- TaMo15 (Pm-3m): EAM (force field) lowest optical phonon frequency at Γ (imaginary shown as negative) 127.6 cm^-1
- Al<sub>2</sub>SeS (P2<sub>1</sub>/m): rev-vdW-DF2 lowest optical phonon frequency at Γ (imaginary shown as negative) 64.58 cm^-1